Simulation summary

orthorhombic barium rhodium antimonide Ba2Rh5Sb4 (space group Fmmm) / r2SCAN / plasma frequency: 2.91 eV / rms Fermi velocity: 3.63 ×10⁵ m/s / resistivity times mean free path: 23.2 ×10⁻¹⁶ Ω m² / lowest plasma frequency: 2.12 eV / highest plasma frequency: 3.97 eV / resistivity times mean free path along best axis: 13.4 ×10⁻¹⁶ Ω m²
monoclinic Ba2Mg3Ga2 intermetallic (space group C2/m) / r2SCAN / plasma frequency: 3.38 eV / rms Fermi velocity: 5.14 ×10⁵ m/s / resistivity times mean free path: 23.9 ×10⁻¹⁶ Ω m² / lowest plasma frequency: 2.39 eV / highest plasma frequency: 3.83 eV / resistivity times mean free path along best axis: 19.0 ×10⁻¹⁶ Ω m²
tetragonal calcium rhodium aluminum phosphide Ca2Rh5AlP2 (space group P4/mbm) / r2SCAN / plasma frequency: 3.33 eV / rms Fermi velocity: 5.08 ×10⁵ m/s / resistivity times mean free path: 23.4 ×10⁻¹⁶ Ω m² / lowest plasma frequency: 1.87 eV / highest plasma frequency: 5.12 eV / resistivity times mean free path along best axis: 10.4 ×10⁻¹⁶ Ω m²
rhombohedral magnesium platinum germanide Mg2Pt3Ge (space group R-3m) / r2SCAN / plasma frequency: 4.21 eV / rms Fermi velocity: 6.50 ×10⁵ m/s / resistivity times mean free path: 19.2 ×10⁻¹⁶ Ω m² / lowest plasma frequency: 3.02 eV / highest plasma frequency: 5.92 eV / resistivity times mean free path along best axis: 10.3 ×10⁻¹⁶ Ω m²
orthorhombic YNiGa3Al intermetallic (space group Cmcm) / r2SCAN / plasma frequency: 4.68 eV / rms Fermi velocity: 6.84 ×10⁵ m/s / resistivity times mean free path: 16.4 ×10⁻¹⁶ Ω m² / lowest plasma frequency: 3.27 eV / highest plasma frequency: 5.25 eV / resistivity times mean free path along best axis: 13.3 ×10⁻¹⁶ Ω m²
trigonal Y3Rh9GeB2 (space group P-3m1) / r2SCAN / plasma frequency: 2.61 eV / rms Fermi velocity: 2.63 ×10⁵ m/s / resistivity times mean free path: 22.1 ×10⁻¹⁶ Ω m² / lowest plasma frequency: 2.23 eV / highest plasma frequency: 2.78 eV / resistivity times mean free path along best axis: 19.8 ×10⁻¹⁶ Ω m²
trigonal barium strontium platinum oxide Ba3SrPt2O9 (space group P-3m1) / r2SCAN / plasma frequency: 1.28 eV / rms Fermi velocity: 1.31 ×10⁵ m/s / resistivity times mean free path: 41.8 ×10⁻¹⁶ Ω m² / lowest plasma frequency: 1.27 eV / highest plasma frequency: 1.31 eV / resistivity times mean free path along best axis: 37.5 ×10⁻¹⁶ Ω m²
orthorhombic titanium germanide TiGe (space group Cmcm) / r2SCAN / plasma frequency: 2.82 eV / rms Fermi velocity: 3.28 ×10⁵ m/s / resistivity times mean free path: 22.1 ×10⁻¹⁶ Ω m² / lowest plasma frequency: 2.73 eV / highest plasma frequency: 2.99 eV / resistivity times mean free path along best axis: 19.5 ×10⁻¹⁶ Ω m²
cubic strontium gallium titanium oxide Sr2GaTiO6 (space group Fm-3m) / r2SCAN / plasma frequency: 2.09 eV / rms Fermi velocity: 2.15 ×10⁵ m/s / resistivity times mean free path: 27.1 ×10⁻¹⁶ Ω m² / spin polarisation of current: -99 %
orthorhombic magnesium hafnium zirconium nitride MgHf2ZrN4 (space group Imma) / r2SCAN / plasma frequency: 5.54 eV / rms Fermi velocity: 7.85 ×10⁵ m/s / resistivity times mean free path: 13.4 ×10⁻¹⁶ Ω m² / lowest plasma frequency: 5.39 eV / highest plasma frequency: 5.64 eV / resistivity times mean free path along best axis: 13.0 ×10⁻¹⁶ Ω m²
orthorhombic scandium nickel boride ScNiB4 (space group Pbam) / r2SCAN / plasma frequency: 3.32 eV / rms Fermi velocity: 3.58 ×10⁵ m/s / resistivity times mean free path: 17.1 ×10⁻¹⁶ Ω m² / lowest plasma frequency: 2.35 eV / highest plasma frequency: 4.22 eV / resistivity times mean free path along best axis: 11.0 ×10⁻¹⁶ Ω m²
Ag3MgCl8 (space group C2/m) / r2SCAN+rVV10 / plasma frequency: 0.62 eV / rms Fermi velocity: 0.89 ×10⁵ m/s / resistivity times mean free path: 128 ×10⁻¹⁶ Ω m² / lowest plasma frequency: 0.13 eV / highest plasma frequency: 1.03 eV / resistivity times mean free path along best axis: 50.0 ×10⁻¹⁶ Ω m²